F8NaZr2 in C2/m by DFT-r2SCAN -> states at the Fermi level 0.29 per eV per atom
La2Zn in Cmcm by DFT-r2SCAN -> states at the Fermi level 1.04 per eV per atom
GaGe4Pd3Y2 in P-4m2 by DFT-r2SCAN -> states at the Fermi level 0.23 per eV per atom
Ca5Sn2 in Cccm by DFT-r2SCAN -> states at the Fermi level 0.17 per eV per atom
NiRhPd in Pmm2 by DFT-r2SCAN -> states at the Fermi level 1.16 per eV per atom
NiPd2Te4 in C2/m by DFT-r2SCAN -> states at the Fermi level 0.48 per eV per atom
AuCl6Cu2 in C2/c by r²SCAN+U+rVV10 -> states at the Fermi level 0.61 per eV per atom
Hf2Ni6Pt in C2/m by DFT-r2SCAN -> states at the Fermi level 0.75 per eV per atom
Al2CrW in P4mm by DFT-r2SCAN -> states at the Fermi level 0.40 per eV per atom
Al2PdPt8 in C2/m by DFT-r2SCAN -> states at the Fermi level 0.66 per eV per atom
RhZnZr2 in P4/mmm by DFT-r2SCAN -> states at the Fermi level 0.71 per eV per atom
AuCV3 in Pm-3m by DFT-r2SCAN -> states at the Fermi level 0.31 per eV per atom
KReBr6 in C2/c by r²SCAN+rVV10 -> states at the Fermi level 0.35 per eV per atom
In2Pd3Ti2 in R-3m by DFT-r2SCAN -> states at the Fermi level 0.48 per eV per atom
La2Pd3CuZn4 in P-4m2 by DFT-r2SCAN -> states at the Fermi level 0.54 per eV per atom
Gd2Mg3PdRh2Y in Amm2 by DFT-r2SCAN -> states at the Fermi level 0.67 per eV per atom
Ge2InLa in P42mc by DFT-r2SCAN -> states at the Fermi level 0.23 per eV per atom
Cu9Mg2Pr in P63/mmc by DFT-r2SCAN -> states at the Fermi level 0.37 per eV per atom
ordered SrMg0.5Zn1.5 in Imm2 by DFT-r2SCAN -> states at the Fermi level 0.72 per eV per atom
Au2BaInZn2 in P-3m1 by DFT-r2SCAN -> states at the Fermi level 0.41 per eV per atom
GaHfNiRu in F-43m by DFT-r2SCAN -> states at the Fermi level 0.58 per eV per atom
Ba2Ga4Sr3 in P21/c by DFT-r2SCAN -> states at the Fermi level 0.64 per eV per atom
AgAuY2 in P4/mmm by DFT-r2SCAN -> states at the Fermi level 0.54 per eV per atom
Pt5RhY8 in I-4 by DFT-r2SCAN -> states at the Fermi level 0.50 per eV per atom
CaCo2Ga in Pmma by DFT-r2SCAN -> states at the Fermi level 0.47 per eV per atom
Ce3GeNa3S8 in R-3m by r²SCAN+rVV10 -> states at the Fermi level 1.00 per eV per atom
CaAgGa in C2/m by DFT-r2SCAN -> states at the Fermi level 0.38 per eV per atom
MnSe4Zr2 in C2/m by DFT-r2SCAN -> states at the Fermi level 0.30 per eV per atom
NiSb2Sr2 in C2/m by r²SCAN+rVV10 -> states at the Fermi level 0.49 per eV per atom
AgRh3Sb4Sr2 in P-4m2 by DFT-r2SCAN -> states at the Fermi level 0.50 per eV per atom
CrFe12Ge3 in Pm-3m by DFT-r2SCAN -> states at the Fermi level 0.86 per eV per atom
La2Mn3O9Sr in P-3c1 by r²SCAN+U -> states at the Fermi level 0.072 per eV per atom